According to PBEsol, Al1 Si1 Sr1 (P4/nmm, tetragonal) (with the lattice vectors of CaAlSi) has a product of resistivity and electron mean free path along the c direction of 20.68 10⁻¹⁶ Ω m².